Computed values

At the PET-OMat-S (machine-learned potential) level, Ni6Ga2Cd (C2/m, #12) (remark: without LO-TO splitting) shows a highest zone-center phonon frequency of 252 cm⁻¹.

According to PBEsol+D3(BJ), CsNaBr2 (P4/nmm) (remark: without LO-TO splitting) has a highest zone-center phonon frequency of 227 cm⁻¹.

According to MACE-MPA-0 (machine-learned potential), ZrCo4Al5 (P4/mmm) (remark: without LO-TO splitting) has a highest zone-center phonon frequency of 368 cm⁻¹.

According to GGA-PBEsol, CsCl-type CuZr (remark: without LO-TO splitting) has a highest zone-center phonon frequency of 159 cm⁻¹.

At the GGA-PBEsol level, AgScSe2 (P42/m) (remark: without LO-TO splitting) shows a highest zone-center phonon frequency of 361 cm⁻¹.

At the GFN1-xTB (tight binding) level, a two-dimensional structure of NbS2 (+1% uniaxial strain in its plane, at right angles to a shortest lattice vector) (remark: without LO-TO splitting) shows a highest zone-center phonon frequency of 354 cm⁻¹.

According to rVV10, Ga2P2Se3Te3 (P2/m, #10) (remark: without LO-TO splitting) has a highest zone-center phonon frequency of 264 cm⁻¹.

According to r²SCAN, BaTeCl6 (C2, #5) (remark: without LO-TO splitting) has a highest zone-center phonon frequency of 308 cm⁻¹.

At the MACE-MPA-0 (machine-learned potential) level, CsLuCdS3 (Cmcm, #63) (remark: without LO-TO splitting) shows a highest zone-center phonon frequency of 301 cm⁻¹.

According to PET-OMat-S (machine-learned potential), Ni2Pt7 (Fmmm) (remark: without LO-TO splitting) has a highest zone-center phonon frequency of 204 cm⁻¹.

At the PET-OMat-S (machine-learned potential) level, Hf3FeIr2 (P4/mmm, #123) (remark: without LO-TO splitting) shows a highest zone-center phonon frequency of 176 cm⁻¹.

According to r²SCAN, CeCu2Si2 (I4/mmm, #139) (at 4 GPa) (remark: without LO-TO splitting) has a highest zone-center phonon frequency of 453 cm⁻¹.

At the MACE-MPA-0 (machine-learned potential) level, NiAgIr3 (Cm, #8) (remark: without LO-TO splitting) shows a highest zone-center phonon frequency of 195 cm⁻¹.

At the MACE-MPA-0 (machine-learned potential) level, ZrRuCoGa (F-43m, #216) (remark: without LO-TO splitting) shows a highest zone-center phonon frequency of 209 cm⁻¹.

According to HSE, SrRh2SiGe (P4/nmm, #129) (remark: without LO-TO splitting) has a highest zone-center phonon frequency of 374 cm⁻¹.

According to SevenNet-0 (machine-learned potential), TiMoFe (Imma) (remark: without LO-TO splitting) has a highest zone-center phonon frequency of 315 cm⁻¹.